DFT results

| formula | system | theory | remark | binding energy Eb of the phosphorus 2p3/2 level with respect to the vacuum level on a scale anchored to one measured peak [eV] | P 2p3/2 CLS relative to the substrate component [eV] |
|---|---|---|---|---|---|
| InP(100)-(2×2), ending in P dimers with one H each | surface P atom (bonded to P and 2 In; level with the surface's top heavy atom; one of 4 alike) | HSE06 ΔSCF on r²SCAN+rVV10 geometries | its lab check passed, but had no case like this | 133.46 | 0.25 |